First-principles data

r2SCAN+rVV10 gives the etch step (*Si)2(*SiH)CH + H(g) → (*Si)2CH2 + *SiH• (H• breaking the C-Si dimer bond, from the C side; C in place of the reacting Si atom) on Si(100)-(2×1), with one H on each dimer atom (1.18 nm² cell) (remark: its k-points omit Γ, so the gap may be too wide) a position of the slab's highest filled level prior to reaction, with the vacuum level set to zero of -5.20 eV, a lowest unoccupied level of the slab relative to the vacuum level before reaction of -3.56 eV, an E_HOMO of the reacted slab (E_vac = 0, any gas product removed) of -5.07 eV and a position of the slab's lowest empty electronic level after the step and loss of any gaseous product (vacuum level set to zero) of -3.80 eV.
r2SCAN+rVV10 gives the reaction O-H* + SiH2Me2 → O-SiHMe2* + H2 (first ligand exchange) on amorphous SiO₂ with a surface OH density of 4.1 nm⁻² (periodic cell with a 1.45 nm² cross section) (remark: one patch of a glass that a learned potential made) an ε_HOMO of the starting slab relative to the vacuum level of -8.14 eV, a slab LUMO energy relative to vacuum before the reaction step of -1.94 eV and a change in outward dipole moment per cell from the initial surface to the transition state of 0.08 e Å.